| Crystal | Symmetry | Case | Functional | Average Li–O bond length over 4 bonds to the defect Li [Å] |
|---|---|---|---|---|
| alpha-quartz SiO2 | P3221 | interstitial Li, charge +1, C2 symmetry | HSE06 at r2SCAN's lattice | 1.950 |